Computed values

With GGA-PBEsol, we obtain for the band of the antisymmetric N-H stretch of NH2 bonded to Si (4 modes per cell) at the reacting site before the step N-H* + MoO2Cl2 → N-MoO2Cl* + HCl on Si(100)-(2×1), with one NH2 and one H on each dimer, and every NH2 on the same side of the row (1.2 nm² cell) (remark: not checked against measurements) an IR intensity per cell with the field normal to the surface of 3.9 km/mol. Calculations on the band of the Ge-S stretch of SH bonded to Ge (mixed with the motion of the slab's own bonds; 4 modes per cell) on 2×1-reconstructed (100) face of germanium with each row consisting of identically oriented SH–Ge–Ge–H dimers (1.3 nm² cell) with GGA-PBEsol (remark: not checked against measurements; rough, from few k-points) yield an IR band intensity per simulation cell (sum over both field directions parallel to the surface) of 83 km/mol. Calculations on the band of the O-H stretch of weakly hydrogen-bonded OH bonded to Si (one mode per cell) at the reacting site after the step O-HfCl3* + N2H4 → O-HfCl2(NHNH2)* + HCl (earlier: HfCl4 binds at O-H and loses Cl as HCl) on α-cristobalite SiO2(101) slab bearing 4.9 single silanols (≡Si-OH) per square nanometer of surface (1.6 nm² cell) with rev-vdW-DF2 (remark: not checked against measurements; the product may have lower forms) yield an IR intensity per cell with the field normal to the surface of 100 km/mol. Calculations on the band of the antisymmetric Si-N stretch of NH bonded to two Si (mixed with the bend of NH bonded to two Si; one mode per cell) at the reacting site after the step N-H* + Hf(NMe2)4 → N-Hf(NMe2)3* + HNMe2 on (0001) surface of β-Si3N4 bearing 6.0 NH2 and 6.0 NH per square nanometer (1.5 nm² cell) with GGA-PBEsol (remark: not checked against measurements; the product may have lower forms; rough, from few k-points) yield an IR band intensity per simulation cell (sum over both field directions parallel to the surface) of 190 km/mol. Calculations on the band of the bend of OH bonded to two Hf (the highest in wavenumber of 5 such; one mode per cell) at the reacting site after the step O-H* + HfCl4 → O-HfCl3* + HCl on hydroxyl-covered monoclinic HfO2(001) with 7.6 bridged OH groups per nm² (1.1 nm² cell) with GGA-PBEsol (remark: not checked against measurements; the product may have lower forms) yield an IR intensity per cell with the field normal to the surface of 0.1 km/mol. Calculations on the band of the B-Cl stretch of Cl bonded to B and Ru (mixed with the Ru-B stretch of B bonded to two Cl and three Ru; one mode per cell) at the reacting site after the step BCl3 → BCl2* + Cl* on bare (0001)-oriented Ru (1.0 nm² cell) with r2SCAN+rVV10 (remark: not checked against measurements; the product may have lower forms) yield an IR intensity per cell with the field normal to the surface of 21 km/mol. Calculations on the band of the antisymmetric Mo-O stretch of O bonded to In and Mo (2 modes per cell) at the reacting site after the step O-H* + MoO2Cl2 → O-MoO2Cl* + HCl on hydroxylated bixbyite In2O3(111) surface with 3.4 bridging OH/nm² (1.8 nm² cell) with rev-vdW-DF2 (remark: not checked against measurements; the product may have lower forms) yield an IR intensity per cell with the field normal to the surface of 5.8 km/mol. With r2SCAN+rVV10, we obtain for the band of the O-H stretch of hydrogen-bonded OH bonded to two Al (the higher in wavenumber of 2 such; one mode per cell) at the reacting site after the step O-H* + Hf(MeCp)2Me(OMe) → O-Hf(MeCp)2(OMe)* + CH4 on hydroxylated α-Al2O3(0001), with 15.3 bridging OH per nm² (1.4 nm² cell) (remark: not checked against measurements; the product may have lower forms) an IR intensity per cell with the field normal to the surface of 140 km/mol.